{"formula": "SrCdS2O8", "sg": "R-3", "case": "on the lattice of SrMgS2O8", "xc": "SevenNet-l3i5 (machine-learned potential)", "bulk modulus B0 [GPa]": 78}